{"compound": "WLu2O6", "space_group": "P2/c", "method": "Boltzmann equation in r2SCAN", "proportion of κ_L due to wave-like phonon tunnelling at 300 K (Boltzmann equation, r2SCAN) [%]": 9.65, "κ_ph anisotropy ratio (max/min, 300 K, r2SCAN-BTE)": 1.30, "lowest principal lattice thermal conductivity at 300 K from the phonon Boltzmann equation with r2SCAN force constants [W/(m·K)]": 4.38, "mean phonon Γ/ω at 300 K (r2SCAN BTE) [%]": 1.95, "lattice thermal conductivity (κ_xx + κ_yy + κ_zz)/3 at 300 K in r2SCAN [W/(m·K)]": 5.1}
{"compound": "ordered Cd0.5Zn0.5GeP2", "space_group": "I-4", "method": "Boltzmann equation in r2SCAN", "proportion of κ_L due to wave-like phonon tunnelling at 300 K (Boltzmann equation, r2SCAN) [%]": 0.42, "κ_ph anisotropy ratio (max/min, 300 K, r2SCAN-BTE)": 1.00, "lowest principal lattice thermal conductivity at 300 K from the phonon Boltzmann equation with r2SCAN force constants [W/(m·K)]": 19.37, "mean phonon Γ/ω at 300 K (r2SCAN BTE) [%]": 0.66, "lattice thermal conductivity (κ_xx + κ_yy + κ_zz)/3 at 300 K in r2SCAN [W/(m·K)]": 19.4}
{"compound": "TlP", "space_group": "F-43m", "method": "Boltzmann equation in r2SCAN", "proportion of κ_L due to wave-like phonon tunnelling at 300 K (Boltzmann equation, r2SCAN) [%]": 1.00, "mean phonon Γ/ω at 300 K (r2SCAN BTE) [%]": 0.70}
{"compound": "ordered Ga0.2Al0.8Sb", "space_group": "Imm2", "method": "Boltzmann equation in r2SCAN", "proportion of κ_L due to wave-like phonon tunnelling at 300 K (Boltzmann equation, r2SCAN) [%]": 0.43, "κ_ph anisotropy (most conductive over least conductive direction) at T = 300 K in r2SCAN": 1.3, "κ_lat along the lowest-conductivity axis (T = 300 K, r²SCAN) [W/(m·K)]": 32.91, "r2SCAN average phonon linewidth-to-frequency ratio at 300 K [%]": 0.3, "directionally averaged lattice thermal conductivity κ_L at 300 K from the r2SCAN phonon BTE [W/(m·K)]": 37.83}